Simulation summary

gas-phase reaction S(NMe2)2 → S(NMe2) + NMe2 by PBE0-D3(BJ) → r(S-N), leaving ligand, reactant geometry 1.671 Å, cumulative Wiberg-Mayer bond order of the leaving ligand to the remaining fragment 0.96, relaxed force constant of the breaking bond 341 N/m, total Bader charge of the departing ligand in the reactant complex -0.46 e, vertical bond dissociation energy, electronic energy only 216 kJ mol⁻¹